DFT results

Crystal, Case, Functional, Remark, Result
TeO2 glass, "reaction Te-O + NH3 → Te-NH2 + H-O of one molecule with one Te-O bond, one bond selected for low E_product, r = 2.12 Å, θ(Te–O–Te) = 141°, nearest neighbors of attacked Te: 4 O, of leaving O: 2 Te", r2SCAN on r2SCAN+rVV10 geometries, "barely checked against measurements; a learned potential made the glass; other bonds change too; probably about 0.2 eV too low, to judge by coupled cluster on molecules; the highest of 2 saddles", activation barrier (from the molecule's lowest state beside the bond) 0.05 eV
monolayer WSe2, "etch step Cl2(g) → Cl (held as an anion, near the surface but with no covalent bond to it) + Cl (on 1 Se) (Cl2 breaking its Cl-Cl bond), 1.51 nm² cell", rev-vdW-DF2//r2SCAN+rVV10, not checked against measurements, activation barrier (from the adsorbed state) 0.99 eV; transition-state energy (relative to the separated reactants) 0.67 eV; reverse barrier 0.19 eV
otherwise clean AlAs(110), "reaction AsH3(g) + Cl* → AsH2* + HCl(g) (exchange with a surface group; the molecule's H atom bonds to the surface group's Cl atom, and the rest of the molecule stays on the surface) at a surface Al atom, a neighbouring As bears H, 1.36 nm² cell", rev-vdW-DF2//r2SCAN+rVV10, not checked against measurements; the barrier may be largely the molecule's release from another site; the saddle may be that of another motion, "activation barrier (from the adsorbed state) 1.73 eV; transition-state energy (relative to the separated reactants) 0.84 eV; reverse barrier (from the adsorbed products) 0.07 eV; overall barrier (largest rise from any state to a later one, desorption included) 2.14 eV"
SiO2(101) surface (α-cristobalite) bearing 4.9 OH/nm² as single silanols, "reaction O-Co(C5H5)* + H2 → O-CoH* + CpH (co-reactant's ligand exchange; following O-H* + CoCp2 → O-Co(C5H5)* + CpH; the grafted Co is bonded to one O and one OH of the surface), surface cell area 1.63 nm²", RPBE//r2SCAN+rVV10, r2SCAN+rVV10 missed its lab check on barriers; a spin crossing wasn't calculated; the reference surface isn't in its lowest form, "activation barrier (from the adsorbed state) 0.73 eV; reverse barrier (from the adsorbed products) 0.16 eV; overall barrier (largest rise from any state to a later one, desorption included) 1.36 eV"
"Ge(100)-(2×1), with one H on each dimer atom", "reaction Ge-H* + ZnEt2 → Ge-Et* + ZnHEt (ligand's swap with surface hydrogen), 1.28 nm² cell", RPBE//r2SCAN+rVV10, not checked against measurements, "activation barrier (from the adsorbed state) 1.41 eV; transition-state energy (relative to the separated reactants) 1.89 eV; reverse barrier (from the adsorbed products) 1.62 eV; overall barrier (largest rise from any state to a later one, desorption included) 1.89 eV"
amorphous HfO2 with 6.7 × 10¹⁴ OH groups/cm², "reaction O-H* + TiCl4 → O-TiCl3* + HCl (first ligand exchange), 1.19 nm² surface cell", r2SCAN+rVV10, this method missed its lab check on barriers; a higher saddle may lie on the way; a lower path may exist; no saddle was found; one patch of a glass that a learned potential made, activation barrier (from the adsorbed state) 1.39 eV
(100)-oriented LiF surface, "ligand transfer F* + SiI(CH3)3 → I* + SiF(CH3)3, which hands I to a top Li atom (originally bonded to 5 F), surface unit cell of 1.18 nm²", HSE06-D3(BJ)//r2SCAN+rVV10, r2SCAN+rVV10 missed its lab check on barriers, activation barrier (from the adsorbed state) 1.33 eV; transition-state energy (relative to the separated reactants) 0.68 eV; reverse barrier (from the adsorbed products) 0.95 eV
(0001)-oriented LaF3 surface, "ligand transfer F* + AlCl3 → Cl* + AlFCl2, which hands Cl to a top La atom (originally bonded to 9 F), surface unit cell of 1.33 nm²", HSE06-D3(BJ)//r2SCAN+rVV10, r2SCAN+rVV10 missed its lab check on barriers; a higher saddle may lie on the way; a lower path may exist, "activation barrier (from the adsorbed state) 0.88 eV; transition-state energy (relative to the separated reactants) -1.54 eV; reverse barrier (from the adsorbed products) 1.52 eV; overall barrier (largest rise from any state to a later one, desorption included) 2.60 eV"